crystal; method; remark; log10 of an upper bound on the rate constant in s⁻¹ (300 °C, in 100 Pa of N2)
gas-phase reaction SiCl3I → SiCl3 + I; a collision-limit estimate on PBE0-D3(BJ) with Lindemann falloff; not checked against measurements; -11.2
gas-phase reaction SiCl3N(C(CH3)(NCH3))(CH3) → SiCl3N(C(CH3)(N))(CH3) + CH3; a collision-limit estimate on r2SCAN-D4//PBE0-D3(BJ) with Lindemann falloff; not checked against measurements; -10.7
gas-phase reaction CH3CHNC(CH3)NC(CH2)CH3 → CH3C(CH2)NCCH3 + CH3CHN; a collision-limit estimate on PBE0-D3(BJ) with Lindemann falloff; not checked against measurements; -9.2
the gas-phase reaction cyclo[C(CH3)(SiH3)CHCHCHCH] → MeCp + SiH3; a collision-limit estimate on ωB97M(2)//PBE0-D3(BJ) with Lindemann falloff; not checked against measurements; -6.6
gas-phase reaction Si(CH3)3(OCH(CH2N(CH3)2)(CH3)) → Si(CH3)3(OCHCH3) + CH3N(CH2)CH3; a collision-limit estimate on r2SCAN-D4//PBE0-D3(BJ) with Lindemann falloff; not checked against measurements; -4.2
gas-phase reaction RhH(CO)4 → Rh(CO)4 + H; a collision-limit estimate on ωB97M-V//PBE0-D3(BJ) with Lindemann falloff; not checked against measurements; -9.6
gas-phase reaction AlFI2 → AlFI + I; a collision-limit estimate on ωB97M(2)//PBE0-D3(BJ) with Lindemann falloff; not checked against measurements; -16.8
gas-phase reaction CH3CH2CCH → CH2CCH + CH3; a collision-limit estimate on PBE0-D3(BJ) with Lindemann falloff; not checked against measurements; -10.3